crystal	space group	theory	V/N [Å^3/atom]
monoclinic ordered Mg0.25Cd0.75S	C2/m, no. 12	PBEsol	19.2
monoclinic CuAgSiSe3	P2_1, no. 4	B3LYP	24.3
Ag2CaPbBr6	R3	PBEsol	29.5
orthorhombic RuIr3	Pmmm, no. 47	PET-OMAD-S (machine-learned potential)	13.9